* Tl3AsSe2S (Cm): PBE (remark: doubtful) average electronic part of the relative permittivity 9.575, long-wavelength refractive index n_∞ averaged over polarisation directions 3.094
* ordered Sn0.0625Ge0.0625Si0.875 (P-42m, no. 111), gallium substitutional on silicon (Ga_Si) (site 5 of 5), 1-in-28 replacement: PW91 (remark: doubtful) net magnetic moment of the simulation cell (spin only) 0.072 μB, maximum local spin moment 0.011 μB
* Bi4Sb2Te9 (C2/m, no. 12): PET-OMAD-S+D3(BJ) (machine-learned potential) (remark: without LO-TO splitting) highest optical phonon frequency at Γ 151 cm^-1
* Cd8SSeTe6 (Pmm2, no. 25): MACE-MPA-0+D3(BJ) (machine-learned potential) formation enthalpy -0.41 eV per atom
* Al2Bi2Cu2S3Cl8 (P63/m, no. 176), atomically thin sheet, 1L: PBE+D3(BJ) calculated min. direct gap 1.354 eV
* KLaTi2O6 (Fm-3m): SevenNet-l3i5 (machine-learned potential) Hill-averaged shear modulus G_H 96.60 GPa, polycrystalline Young's modulus (Hill) 244.0 GPa, c11 306.0 GPa, c12 104.1 GPa, c44 93.82 GPa, isotropic Poisson ratio (VRH) 0.263
* CoNi (R-3m), (10-10) surface, 3.5 Å film: SevenNet-l3i5 (machine-learned potential) E_surf 2.22 J m⁻²
* Ga3P2As (P3m1, no. 156), (11-20) face, 7.7 Å slab: PBE electron affinity 4.11 eV
* ordered SnS1.75Se0.25 (Cm, no. 8), atomically thin sheet, 2-layer-thick film: PBE+D3 hole eff. mass (directional harmonic avg.) 0.439 m₀
* intermetallic Ru2PtNi (C2/m, no. 12): PBEsol N(E) within ~0.2 eV of E_F 1.524 states/eV per atom, average Fermi velocity 2.893 10⁵ m/s
* MnSeO3 (Pnma, no. 62), (100) face, 12.0 Å slab: r2SCAN (remark: not the ground state) electron affinity 3.84 eV
* Mg2SnZn3S3Se3 (P31m), Sb substituting for Se, 1 in 9: r2SCAN (remark: doubtful) net magnetic moment of the simulation cell (spin only) 1 μB
* Bi2Al4O9 (Pbam), neutral O vacancy (site 3 of 4), 30-atom cell: PBE mean radial displacement of the defect's first coordination shell (positive outward) -0.037 Å, displacement d_max of the most displaced host atom 0.421 Å
* hafnium palladium silicide (HfPdSi) (Pnma, no. 62), (001) face, 15.2 Å slab: PBE mean distance to the closest neighbouring atom 2.580 Å, extent of the slab's atomic coordinates along the surface normal 13.82 Å, minimum nearest-neighbour distance 2.471 Å
* intermetallic Sc2PtLi (Fm-3m, no. 225), (110) face, 9.3 Å slab: PBE E_vac − E_F 3.72 eV
* perovskite MgGeO3 (Pnma, no. 62), (001) face, 7.4 Å slab: r2SCAN electron affinity 4.58 eV